DFT results

NiPt5VHfSi8 (Pm, monoclinic) by LDA (remark: doubtful: it includes the strain energy of another functional's geometry) → mixing energy relative to Hf2Pt5NiSi8 and V2Pt5NiSi8 in the Pm structure -21.73 meV per atom